Simulation summary

compound & space group & method & DOS near EF (about ±0.2 eV) [states/eV per atom] & average electron speed at the Fermi level [10⁵ m/s] \\
\hline
TaNbN2 & P3m1 & GGA-PBE & 0.254 & 3.254 \\